Calculated properties

Within LDA, ordered YSc$_{1.5}$In$_{0.5}$N$_3$ (space group Cm, no. 8) is found to have a hole mass (harmonic mean over directions) of 0.521 m_e.
Within r²SCAN+rVV10, a neutral H interstitial in W2SSeTe2 (space group P3m1) (24-atom cell) is found to have a largest shift of a host atom of 0.075 Å.
Within rev-vdW-DF2, ordered SnS$_{1.5}$Se$_{0.5}$ (space group Cm, no. 8) is found to have a formation energy of -0.5 eV per atom.
A slab model of the (110) surface of PtCdPb (~9 Å thick, outermost Cd replaced by Li) was studied in PBE, where its computed band gap equals 0.0 eV.
The (001) surface plane of body-centered tetragonal In (9.0-Å-thick slab) was studied in PET-OMat-S (machine-learned potential), where its surface energy equals 0.4 J/m². Experimentally, In (I4/mmm) has a mean surface energy of 0.63 J/m² (generally measured just below melting point).
Within PBE+D3(BJ), Cd substituting for Ga (site 4 of 4) in Ga4Se3S (space group P3m1) (1 in 16) (remark: doubtful) is found to have a net spin moment of the cell of 0.190 μB and a largest spin moment on one atom of 0.015 μB.
The (11$\bar{2}$0) surface plane of ordered Cd$_{0.5}$Zn$_{0.5}$Se (space group R3m, no. 160) (8.3-Å-thick slab) was studied in PBE, where its ionization energy equals 5.7 eV.
Within PBE, the (101) surface plane of C16 Zr$_2$Ni (space group I4/mcm, no. 140) (4.1-Å-thick slab) is found to have a mean distance to the nearest neighbour of 2.523 Å, a distance between the film's outermost nuclei of 2.458 Å and a shortest distance between two atoms of 2.449 Å.
A two-dimensional crystal of ordered PtS$_{0.5}$Se$_{1.5}$ (space group C2/m, no. 12) (1 ML) was studied in PBE+D3(BJ), where its cleavage energy equals 0.7 J/m².
Within PBEsol, the (001) surface plane of ZrNF (space group P2$_1$/c, no. 14) (7.9-Å-thick slab) is found to have a mean distance to the nearest neighbour of 2.049 Å, a distance between the film's outermost nuclei of 7.238 Å and a shortest distance between two atoms of 1.868 Å.
Within PBE, the (11$\bar{2}$0) surface plane of AgCrS$_2$ (space group R3m, no. 160) (6.9-Å-thick slab) is found to have an electron affinity of 4.7 eV.
A neutral H interstitial in BaCuB2O5 (space group C2) (27-atom cell, from the pure elements) was studied in PBE, where its formation energy equals -0.3 eV.
Within PBEsol, Sr$_3$Zn$_6$Sb$_5$As (space group P31m, no. 157) is found to have a computed band gap of 0.0 eV.
ordered Hf$_{0.25}$Ti$_{0.75}$O$_2$ (space group P$\bar{4}$m2, no. 115) was studied in vdW-DF-C09, where its computed widest gap near the Fermi level equals 2.062 eV and its computed gap between filled and empty levels equals 2.062 eV.
RuCoAl2 (space group P4/mmm) was studied in LDA, where its computed band gap equals 0.0 eV.
Within PBEsol, a sheet of PtPdS4 is found to have an electron affinity of 5.1 eV.
The (10$\bar{1}$0) surface plane of MgIn$_5$ (space group P$\bar{6}$2m, no. 189) (5.0-Å-thick slab) was studied in AM05, where its computed band gap equals 0.0 eV.
Within PBE, SrYCoO4 (space group I4mm) is found to have a density of states within about 0.4 eV of the Fermi level of 0.282 states/eV per atom.
Within PBE, the (110) surface plane of cubic Na$_2$S (11.6-Å-thick slab) is found to have a surface energy of 0.4 J/m².
The (110) surface plane of γ-TiAl (space group P4/mmm, no. 123) (12.0-Å-thick slab) was studied in LDA, where its work function equals 4.2 eV.
Within PBE, the (100) surface plane of FeCoNi (space group Imm2, no. 44) (5.0-Å-thick slab) is found to have a magnetic moment of 1.8 μB per atom.
Within WC, the (010) surface of W3Mo (space group Cmmm) (4.5 Å film) is found to have a density of states within about 0.2 eV of the Fermi level of 0.973 states/eV per atom.
Within PBE+D3(BJ), ordered InSe$_{0.5}$S$_{0.5}$ (space group P$\bar{3}$m1, no. 164) is found to have a formation energy of -0.5 eV per atom.
Within WC, Pd$_3$PtGe$_4$ (space group Pm, no. 6) (remark: doubtful: it includes the strain energy of another functional's geometry) is found to have an energy of mixing from PtGe and PdGe in the Pnma structure of -7.663 meV/atom.